DFT results

Q: What does DFT-HSE06 give for monoclinic Ag2Sb2MnS6 (space group C2/m, #12)?
A: The formation energy is -0.31 eV/atom.

Q: What does optB88-vdW give for hexagonal Ti2PSb (space group P6_3/mmc, #194) (uniaxial strain ε = -1% along [11-20])?
A: The computed band gap is 0.00 eV.

Q: What does DFT-PBEsol give for hexagonal AgCuY2O4 (space group P-6m2, #187)?
A: The formation energy is -2.40 eV/atom.

Q: What does RPA@PBEsol give for trigonal Mn6N (space group P-31m, #162) (remark: doubtful: it includes the strain energy of another functional's geometry)?
A: The formation energy is -0.07 eV/atom.